First-principles data

the reaction Rh(acac)(CO)* → Rh(CO)* + acac* on Al/Rh-terminated RhAl(110), acac: acetylacetonate; rev-vdW-DF2; Rh-C bond length in the transition state (breaking bond) 3.37 angstrom; absolute value of the transition-state imaginary frequency, frozen slab 44 1/cm; net Bader charge of the adsorbate at the transition state -1.77 e; zero-point energy correction to the forward activation energy 0.01 eV
gaseous dicarbonyl(cyclopentadienyl)cobalt (CoCp(CO)2), C atom (bonded to O and Co; one of 2 alike), free molecule; r2SCAN on r2SCAN+rVV10 geometries; atoms-in-molecules (AIM) charge on C in the ground state 0.96 e; Bader atomic charge q(C) in the core-hole final state, hole charge counted 0.42 e